We ran r2SCAN ΔSCF on r2SCAN+rVV10 geometries on a Br atom (bonded to Si of the surface; one of 2 alike) of reacted Br2 (split into 2 × Br (on Si)) on clean NiSi(010) (Pnma setting, b the shortest axis) (coverage 0.89 per nm²) (remark: its lab check passed, but had no case like this; the thin slab distorts; the surface is metastable, as it has a lower form; other products may be lower) and found that its binding energy E_b of the bromine 3d5/2 level with respect to the Fermi energy after calibration to one experimental line is 68.80 eV. We ran PBEsol ΔSCF on r2SCAN+rVV10 geometries on a Br atom (bonded to Si, and to Ru of the surface; one of 2 alike) of intact adsorbed SiBr4 on pristine RuAl (110) facet (coverage 1.00 per nm²) (remark: its lab check passed, but had no case like this; at best metastable, as a reacted form is lower) and found that its binding energy E_b of the bromine 3d5/2 level with respect to the Fermi energy after calibration to one experimental line is 70.38 eV. We ran r2SCAN ΔSCF on r2SCAN+rVV10 geometries on a Br atom (bonded to 3 Ir of the surface; one of 2 alike) of reacted Br2 (split into 2 × Br (on Ir)) on bare Ir(111) (coverage 0.98 per nm²) (remark: other products may be lower) and found that its binding energy E_b of the bromine 3d5/2 level with respect to the Fermi energy after calibration to one experimental line is 69.24 eV. We ran r2SCAN ΔSCF on r2SCAN+rVV10 geometries on a Br atom (no bond to the surface; accepting 3 H bonds from O) of reacted HBr (split into Br (with no bond to the surface) and H (on O)) on hydroxylated α-Al2O3(0001), with 15.3 bridging OH per nm² (coverage 0.73 per nm²) (remark: its lab check passed, but had no case like this; other products may be lower) and found that its Br 3d5/2 BE (vs. E_vac of the adsorbate-free surface, one-point calibration to experiment) is 72.12 eV. When a Br atom (bonded to 3 Cu of the surface; one of 2 alike) of reacted Br2 (split into 2 × Br (on Cu)) on bare Cu(111) (coverage 1.14 per nm²) is calculated with r2SCAN ΔSCF on r2SCAN+rVV10 geometries (remark: other products may be lower), the binding energy E_b of the bromine 3d5/2 level with respect to the Fermi energy after calibration to one experimental line is 68.71 eV. We ran PBEsol ΔSCF on r2SCAN+rVV10 geometries on a Br atom (bonded to Hf; accepting 2 H bonds from N; one of 4 alike) of intact adsorbed HfBr4 on β-Si3N4(0001) with 6.0 NH2 and 6.0 NH per nm² (coverage 0.67 per nm²) (remark: its lab check passed, but had no case like this) and found that its Br 3d5/2 BE (vs. E_vac of the adsorbate-free surface, one-point calibration to experiment) is 73.13 eV. We ran RPBE ΔSCF on r2SCAN+rVV10 geometries on a Br atom (bonded to Hf, and to 3 Mo of the surface; one of 2 alike) of intact adsorbed HfBr4 on adsorbate-free Mo (110) facet (coverage 0.89 per nm²) (remark: its lab check passed, but had no case like this; partly dissociated, with a bond stretched by over 18%) and found that its binding energy E_b of the bromine 3d5/2 level with respect to the Fermi energy after calibration to one experimental line is 69.98 eV. When a Br atom (bonded to 3 Ru of the surface) of reacted HBr (split into Br (on Ru) and H (on Ru)) on adsorbate-free Ru (0001) facet (coverage 0.99 per nm²) is calculated with PBEsol ΔSCF on r2SCAN+rVV10 geometries (remark: other products may be lower), the binding energy E_b of the bromine 3d5/2 level with respect to the Fermi energy after calibration to one experimental line is 69.40 eV. When a Br atom (bonded to Hf of the surface; accepting an H bond from O) of reacted HBr (split into Br (on Hf) and H (on O)) on bare, unpassivated (001) surface of the monoclinic polymorph of HfO2 (coverage 0.95 per nm²) is calculated with PBEsol ΔSCF on r2SCAN+rVV10 geometries (remark: its lab check passed, but had no case like this; the surface is metastable, as it has a lower form; other products may be lower), the Br 3d5/2 BE (vs. E_vac of the adsorbate-free surface, one-point calibration to experiment) is 74.75 eV.